r²SCAN run on BiGaRuO₆ in P4₂nm, no. 102 finished: Pugh's ductility index (B/G) = 1.99, longitudinal sound velocity vL = 6.27 km/s, shear wave velocity = 3.44 km/s, mean sound velocity vm = 3.84 km/s, Debye temperature = 505 K, minimum phonon thermal conductivity = 1.4 W/(m·K)
r²SCAN run on KAs4O6(N3) in P6/mmm finished: Pugh's ductility index (B/G) = 2.62, longitudinal sound velocity vL = 4.18 km/s, shear wave velocity = 2.10 km/s, mean sound velocity vm = 2.36 km/s, Debye temperature = 277 K, minimum phonon thermal conductivity = 0.73 W/(m·K)
r²SCAN run on ZrNbNiP in P21/m (remark: metallic, and in good metals electrons carry most of the heat) finished: Pugh's ductility index (B/G) = 1.86, longitudinal sound velocity vL = 6.69 km/s, shear wave velocity = 3.74 km/s, mean sound velocity vm = 4.17 km/s, Debye temperature = 497 K, minimum phonon thermal conductivity = 1.3 W/(m·K)
r2SCAN+U run on ZnCrSiO₅ in P-1, no. 2 finished: Pugh's ductility index (B/G) = 1.94, longitudinal sound velocity vL = 7.29 km/s, shear wave velocity = 4.03 km/s, mean sound velocity vm = 4.49 km/s, Debye temperature = 607 K, minimum phonon thermal conductivity = 1.8 W/(m·K)
r2SCAN+rVV10 run on Bi₄SiSe₇ in P-3m1, no. 164 finished: Pugh's ductility index (B/G) = 1.58, longitudinal sound velocity vL = 3.05 km/s, shear wave velocity = 1.79 km/s, mean sound velocity vm = 1.98 km/s, Debye temperature = 195 K, minimum phonon thermal conductivity = 0.40 W/(m·K)
r2SCAN+rVV10 run on Ba₂Sr₂Bi₂Se in I4/mmm, no. 139 finished: Pugh's ductility index (B/G) = 1.78, longitudinal sound velocity vL = 3.19 km/s, shear wave velocity = 1.81 km/s, mean sound velocity vm = 2.01 km/s, Debye temperature = 173 K, minimum phonon thermal conductivity = 0.31 W/(m·K)
r²SCAN run on BaLa₃Ir in C2/m, no. 12 (remark: metallic, and in good metals electrons carry most of the heat) finished: Pugh's ductility index (B/G) = 1.65, longitudinal sound velocity vL = 2.48 km/s, shear wave velocity = 1.43 km/s, mean sound velocity vm = 1.59 km/s, Debye temperature = 138 K, minimum phonon thermal conductivity = 0.25 W/(m·K)
r²SCAN run on NaSr₃Be₃(BO₃)₃F₄ in R3m, no. 160 finished: Pugh's ductility index (B/G) = 2.60, longitudinal sound velocity vL = 5.96 km/s, shear wave velocity = 3.01 km/s, mean sound velocity vm = 3.37 km/s, Debye temperature = 443 K, minimum phonon thermal conductivity = 1.3 W/(m·K)
r²SCAN run on Ba₅MgAg₂ in I4/mcm, no. 140 (remark: metallic, and in good metals electrons carry most of the heat) finished: Pugh's ductility index (B/G) = 2.46, longitudinal sound velocity vL = 2.40 km/s, shear wave velocity = 1.23 km/s, mean sound velocity vm = 1.38 km/s, Debye temperature = 116 K, minimum phonon thermal conductivity = 0.22 W/(m·K)
r²SCAN run on PdPtAuZn in P4mm, no. 99 (remark: metallic, and in good metals electrons carry most of the heat) finished: Pugh's ductility index (B/G) = 4.00, longitudinal sound velocity vL = 3.95 km/s, shear wave velocity = 1.71 km/s, mean sound velocity vm = 1.93 km/s, Debye temperature = 233 K, minimum phonon thermal conductivity = 0.67 W/(m·K)
r²SCAN run on ScV₃O₉ in C2/c, no. 15 finished: Pugh's ductility index (B/G) = 1.44, longitudinal sound velocity vL = 4.97 km/s, shear wave velocity = 2.98 km/s, mean sound velocity vm = 3.30 km/s, Debye temperature = 386 K, minimum phonon thermal conductivity = 0.94 W/(m·K)
r2SCAN+rVV10 run on YScSbTe in R3m, no. 160 (remark: metallic, and in good metals electrons carry most of the heat) finished: Pugh's ductility index (B/G) = 1.72, longitudinal sound velocity vL = 4.52 km/s, shear wave velocity = 2.59 km/s, mean sound velocity vm = 2.87 km/s, Debye temperature = 284 K, minimum phonon thermal conductivity = 0.59 W/(m·K)
r²SCAN run on Ni₃Rh₂Pt₄ in C2/m, no. 12 (remark: metallic, and in good metals electrons carry most of the heat) finished: Pugh's ductility index (B/G) = 2.41, longitudinal sound velocity vL = 4.83 km/s, shear wave velocity = 2.50 km/s, mean sound velocity vm = 2.79 km/s, Debye temperature = 348 K, minimum phonon thermal conductivity = 0.96 W/(m·K)
r²SCAN run on Sr2Ir4AlGe3 in P-4m2 (remark: metallic, and in good metals electrons carry most of the heat) finished: Pugh's ductility index (B/G) = 2.49, longitudinal sound velocity vL = 4.42 km/s, shear wave velocity = 2.26 km/s, mean sound velocity vm = 2.53 km/s, Debye temperature = 284 K, minimum phonon thermal conductivity = 0.71 W/(m·K)
r²SCAN run on ScPd4Pt in Cmmm (remark: metallic, and in good metals electrons carry most of the heat) finished: Pugh's ductility index (B/G) = 2.93, longitudinal sound velocity vL = 4.66 km/s, shear wave velocity = 2.26 km/s, mean sound velocity vm = 2.54 km/s, Debye temperature = 303 K, minimum phonon thermal conductivity = 0.82 W/(m·K)
r2SCAN+rVV10 run on Ba4TeSe3 in Pmmm finished: Pugh's ductility index (B/G) = 1.72, longitudinal sound velocity vL = 3.67 km/s, shear wave velocity = 2.10 km/s, mean sound velocity vm = 2.33 km/s, Debye temperature = 207 K, minimum phonon thermal conductivity = 0.39 W/(m·K)
r2SCAN+U run on La₄FeGa₃O₁₂ in P-1, no. 2 finished: Pugh's ductility index (B/G) = 2.55, longitudinal sound velocity vL = 6.31 km/s, shear wave velocity = 3.20 km/s, mean sound velocity vm = 3.59 km/s, Debye temperature = 468 K, minimum phonon thermal conductivity = 1.4 W/(m·K)
r²SCAN run on La₆AgIn in I4/mmm, no. 139 (remark: metallic, and in good metals electrons carry most of the heat) finished: Pugh's ductility index (B/G) = 2.17, longitudinal sound velocity vL = 2.99 km/s, shear wave velocity = 1.60 km/s, mean sound velocity vm = 1.78 km/s, Debye temperature = 166 K, minimum phonon thermal conductivity = 0.34 W/(m·K)
r²SCAN run on Ti₅Te in Cmmm, no. 65 (remark: metallic, and in good metals electrons carry most of the heat) finished: Pugh's ductility index (B/G) = 2.70, longitudinal sound velocity vL = 5.31 km/s, shear wave velocity = 2.64 km/s, mean sound velocity vm = 2.97 km/s, Debye temperature = 338 K, minimum phonon thermal conductivity = 0.86 W/(m·K)
r2SCAN+U run on La₂TiVO₆ in P2₁/c, no. 14 finished: Pugh's ductility index (B/G) = 2.00, longitudinal sound velocity vL = 6.60 km/s, shear wave velocity = 3.61 km/s, mean sound velocity vm = 4.03 km/s, Debye temperature = 518 K, minimum phonon thermal conductivity = 1.4 W/(m·K)
r²SCAN run on Sc₃Hf₂ZrN₆ in C2/m, no. 12 (remark: metallic, and in good metals electrons carry most of the heat) finished: Pugh's ductility index (B/G) = 1.33, longitudinal sound velocity vL = 7.77 km/s, shear wave velocity = 4.76 km/s, mean sound velocity vm = 5.25 km/s, Debye temperature = 692 K, minimum phonon thermal conductivity = 1.9 W/(m·K)
r²SCAN run on Fe₃ZnAl₄ in P4/mmm, no. 123 (remark: metallic, and in good metals electrons carry most of the heat) finished: Pugh's ductility index (B/G) = 1.59, longitudinal sound velocity vL = 6.59 km/s, shear wave velocity = 3.86 km/s, mean sound velocity vm = 4.28 km/s, Debye temperature = 540 K, minimum phonon thermal conductivity = 1.4 W/(m·K)
r2SCAN+rVV10 run on K₂PuCl₆ in P-1, no. 2 finished: Pugh's ductility index (B/G) = 5.03, longitudinal sound velocity vL = 2.33 km/s, shear wave velocity = 0.92 km/s, mean sound velocity vm = 1.05 km/s, Debye temperature = 101 K, minimum phonon thermal conductivity = 0.25 W/(m·K)
r²SCAN run on Ba₈IrAu₂Zn in P2/m, no. 10 (remark: metallic, and in good metals electrons carry most of the heat) finished: Pugh's ductility index (B/G) = 2.57, longitudinal sound velocity vL = 2.33 km/s, shear wave velocity = 1.18 km/s, mean sound velocity vm = 1.32 km/s, Debye temperature = 108 K, minimum phonon thermal conductivity = 0.20 W/(m·K)